Simulation summary

Q: What does r2SCAN give for iodine at a substitutional site in diamond (carbon) (remark: this charge state isn't settled)?
A: The I–C nearest-neighbour bond length for charge +3 is 1.88 Å, the distance of the I atom from the lattice site, charge +3 is 0.01 Å, the I–C nearest-neighbour bond length for charge +2 is 1.90 Å, the distance of the I atom from the lattice site, charge +2 is 0.16 Å, the I–C nearest-neighbour bond length for charge +1 is 1.91 Å and the distance of the I atom from the lattice site, charge +1 is 0.28 Å.